Simulation summary

We ran rev-vdW-DF2 on TaHCp2 adsorbed on Si-terminated TaSi2(10-12) and found that its minimum bond length from adsorbed-species tantalum to surface silicon is 2.57 Å, its shortest bond between an Ta atom of the adsorbate and an Ta atom of the surface is 3.38 Å, its minimum bond length from adsorbed-species hydrogen to surface tantalum is 2.08 Å, its longest tantalum-carbon bond length in the adsorbate is 2.42 Å, its longest C-C bond length in the adsorbate is 1.43 Å and its Ta–H bond length in the adsorbate is 1.87 Å.